Task: estimate the phonons at Γ and the response to a field (r²SCAN+D4) result for Sb4Te3S3 (R3m).
Answer: polar phonon's effective energy 21 meV

Q: What does phonons at Γ and the response to a field (r²SCAN+rVV10) give for Sb2TeS2 (R-3m)?
A: The polar phonon's effective energy is 27 meV.